Computed values

Within r2SCAN, Cu₂SiTe₂S [Cm] is found to have a ρ of 5.366 g/cm3, an average distance from each atom to its closest neighbor of 2.368 Å, a mean bond length at the S site for 4-fold coordination of 2.305 Å and a mean bond length at the Te site for 4-fold coordination of 2.544 Å. Within r2SCAN, IrAlCu₂ [P4mm] is found to have a ρ of 11.38 g/cm3, an average distance from each atom to its closest neighbor of 2.484 Å, a lattice parameter a of 3.014 Å, a lattice parameter c of 5.562 Å and a ⟨d⟩ from the Al site to its 12 NNs of 2.663 Å.